Calculated properties

ordered W0.5Mo0.5O3 (space group P4mm), Vac_{Mo}⁰, 32-atom cell, chemical potentials of the pure elements by optB88-vdW (remark: doubtful: it includes the strain energy of another functional's geometry) -> defect formation energy 15.81 eV
ZnSiN2 (space group P3m1), Vac_{N}⁰ (next to 3 Si and 1 Zn), 36-atom cell, chemical potentials of the pure elements by DFT (PBE) -> defect formation energy 4.38 eV
Nb2CrB2 (space group P4/mbm), neutral Cr vacancy, 30-atom cell, from the pure elements by PET-OMat-S (machine-learned potential) -> defect formation energy 1.98 eV
VReB4 (space group P-6m2), neutral Re vacancy, 24-atom cell, from the pure elements by DFT (PBE) (remark: doubtful: it includes the strain energy of another functional's geometry) -> defect formation energy 6.34 eV
cotunnite (PbCl2) (space group Pnma), Vac_{Pb}⁰, Cl-rich case, periodic cell with 24 atoms by PW91 (remark: doubtful: it includes the strain energy of another functional's geometry) -> defect formation energy 0.58 eV
InSc5N6 (space group P2/m), In_{Sc}⁰ (site 2 of 3), 24-atom cell, chemical potentials of the pure elements by DFT (PBEsol) -> defect formation energy 4.68 eV
InGa3Se4 (space group P3m1), neutral In interstitial, under -1% of biaxial strain in the (0001) plane, 32-atom cell, from the pure elements by DFT-LDA (remark: doubtful: it includes the strain energy of another functional's geometry) -> defect formation energy 1.76 eV
Cu2Sb (space group P4/nmm), neutral N interstitial, 24-atom cell, Sb-rich by PET-OMAD-S (machine-learned potential) -> defect formation energy 2.30 eV
GaInSeTe (space group P-6m2), Vac_{Se}⁰, 32-atom cell, chemical potentials of the pure elements by PBE+D3(BJ) -> defect formation energy 2.46 eV
AlInAsSb (space group Pmm2), Vac_{As}⁰, 32-atom cell, chemical potentials of the pure elements by PET-OMat-S (machine-learned potential) -> defect formation energy 2.70 eV
In4Ga2P3As3 (space group P1), neutral In-on-P antisite (site 2 of 3), 24-atom cell, from the pure elements by DFT-LDA (remark: doubtful: it includes the strain energy of another functional's geometry) -> defect formation energy 1.42 eV
AlInCdO4 (space group Imma), Vac_{Al}⁰, 28-atom cell, chemical potentials of the pure elements by DFT (PBEsol) -> defect formation energy 11.60 eV
C14 Laves phase Ru2Zr, Vac_{Ru}⁰ (site 2 of 2), Ru-rich case, periodic cell with 36 atoms by DFT (PBEsol) -> defect formation energy 2.79 eV
MoSiC2 (space group P63mc), C_{i}⁰, 32-atom cell, chemical potentials of the pure elements by DFT (PBE) (remark: doubtful: it includes the strain energy of another functional's geometry) -> defect formation energy 2.45 eV
Al2MgO4 (space group Imma), Vac_{Mg}⁰, 28-atom cell, chemical potentials of the pure elements by DFT (PBEsol) -> defect formation energy 8.78 eV
AlB2N3 (space group Cm), Vac_{N}⁰ (next to 2 B), 30-atom cell, chemical potentials of the pure elements by DFT-LDA (remark: doubtful: it includes the strain energy of another functional's geometry) -> defect formation energy 6.13 eV
3C-SiC (space group F-43m), H_{i}⁰, Si-rich case, periodic cell with 54 atoms by AM05 (remark: doubtful: it includes the strain energy of another functional's geometry) -> defect formation energy 2.31 eV
CoRh (space group R-3m), Co_{Rh}⁰, Rh-rich case, periodic cell with 32 atoms by DFT (PBE) -> defect formation energy -0.16 eV
Bi2Sb2SeTe5 (space group Cm), neutral Bi vacancy (site 2 of 2), 30-atom cell, from the pure elements by PBE+D3(BJ) -> defect formation energy 2.28 eV
Bi2Tl (space group P6/mmm), Vac_{Bi}⁰, Bi-rich case, periodic cell with 36 atoms by PBE+D3(BJ) (remark: doubtful: it includes the strain energy of another functional's geometry) -> defect formation energy 0.82 eV
PdKCsBr4 (space group Pmmm), Vac_{Pd}⁰, 28-atom cell, chemical potentials of the pure elements by DFT (PBE) -> defect formation energy 2.61 eV
IrRhO4 (space group Cmmm), Vac_{O}⁰ (next to 2 Ir and 1 Rh), 24-atom cell, chemical potentials of the pure elements by MACE-MPA-0 (machine-learned potential) -> defect formation energy 3.38 eV
zinc-blende MgO, H_{i}⁰, O-rich case, periodic cell with 32 atoms by SevenNet-0 (machine-learned potential) -> defect formation energy 0.90 eV
rock-salt CdO, Vac_{Cd}⁰, Cd-rich case, periodic cell with 32 atoms by PET-OMat-S (machine-learned potential) -> defect formation energy 3.50 eV
NiMgO2 (space group R-3m), Vac_{Mg}⁰, 28-atom cell, chemical potentials of the pure elements by DFT-LDA (remark: doubtful: it includes the strain energy of another functional's geometry) -> defect formation energy 4.55 eV
In6P5Sb (space group P1), Vac_{In}⁰ (site 2 of 6), 36-atom cell, chemical potentials of the pure elements by SevenNet-l3i5 (machine-learned potential) -> defect formation energy 1.51 eV
Ni3Pt3Sb2 (space group P-4m2), Vac_{Sb}⁰ (next to 4 Ni and 8 Pt), 32-atom cell, chemical potentials of the pure elements by PET-MAD-S 1.6 (machine-learned potential) -> defect formation energy 0.85 eV
AlGaInSb3 (space group Imm2), In_{i}⁰, 30-atom cell, chemical potentials of the pure elements by SevenNet-0 (machine-learned potential) -> defect formation energy 1.40 eV
Li4PdCdIn2 (space group R3m), neutral Cd vacancy, 32-atom cell, from the pure elements by PET-MAD-S 1.6 (machine-learned potential) -> defect formation energy 1.01 eV
PbBr2 (space group P63mc), Vac_{Pb}⁰, Br-rich case, periodic cell with 24 atoms by DFT-LDA -> defect formation energy 0.37 eV
BiSb3Te6 (space group Cm), neutral Sb vacancy (site 2 of 3), 30-atom cell, from the pure elements by r2SCAN meta-GGA (remark: doubtful: it includes the strain energy of another functional's geometry) -> defect formation energy 0.85 eV
zinc-blende AlAs, Al_{i}⁰, Al-rich case, periodic cell with 32 atoms by DFT-LDA (remark: doubtful: it includes the strain energy of another functional's geometry) -> defect formation energy 3.33 eV